compound, symmetry, system, functional, result
B2NP, Pmc21, -, PET-OMAD-S (machine-learned potential), volume 8.6 Å³ per atom
YCu2As2, P-3m1, "(11-20) surface, 4.0 Å film", HSE06, calculated band gap 0.00 eV
Fe2O9SnSr3, P-3m1, -, rSCAN, magnetic moment 0.53 μB per atom
RbO2F2, C2/m, "(010) surface, 4.4 Å film", PBEsol, density of states within about 0.2 eV of the Fermi level 0.977 states/eV per atom
GaGeMn2, I4mm, "(1 0 0) surface, t_film = 4.1 Å", MACE-MPA-0 (machine-learned potential), surface energy 1.47 J/m²
HNaSb2Sr3, Immm, "(1 0 0) surface, t_film = 9.4 Å", HSE06, electron affinity 2.06 eV
GaPd2Sc, Fm-3m, "(1 1 0) surface, t_film = 20.0 Å", HSE06, work function 3.94 eV
Hf3Si2, P4/mbm, -, SevenNet-0 (machine-learned potential), formation energy -0.83 eV per atom
Cu2S3Si, Cmc21, "(1 1 0) surface, t_film = 16.3 Å", HSE06, mean distance to the nearest neighbour 2.160 Å; distance between the film's outermost nuclei 15.26 Å; shortest distance between two atoms 2.043 Å
CoMnRhZn, F-43m, "(1 1 0) surface, t_film = 8.2 Å", HSE06, calculated band gap 0.00 eV
chromium diarsenide, Pnn2, "Ge_As, 1 out of 24", HSE06, calculated gap between filled and empty levels 0.000 eV; net spin moment of the cell 0.999 μB; largest spin moment on one atom 3.357 μB
Mo3NiRu2, P-6m2, "(11-20) surface, t_film = 6.8 Å", HISS, calculated band gap 0.00 eV